Computed values

formula, symmetry, functional, result
Mg2Al3TiS8, R-3m, DFT-r2SCAN, mean atomic spin moment of titanium including its induced spin density 1 μ_B
GdNiSb, "F4̄3m, No. 216", DFT-r2SCAN, mean atomic spin moment of gadolinium including its induced spin density 7 μ_B
RbMgVCl₆, "C2, No. 5", r2SCAN+U+rVV10, mean atomic spin moment of vanadium including its induced spin density 2 μ_B
NaGeWO₅, "C2/c, No. 15", r2SCAN+U, mean atomic spin moment of tungsten including its induced spin density 1 μ_B
MgNiAl4O8, R3m, r2SCAN+U, mean atomic spin moment of nickel including its induced spin density 2 μ_B
TiVRhAl, F-43m, DFT-r2SCAN, mean atomic spin moment of vanadium including its induced spin density 2.99 μ_B
LaFeO2(O2), P-1, r2SCAN+U, mean atomic spin moment of iron including its induced spin density 3 μ_B
C18H12Br2MnN6, P-1, r2SCAN+rVV10, mean atomic spin moment of manganese including its induced spin density 5 μ_B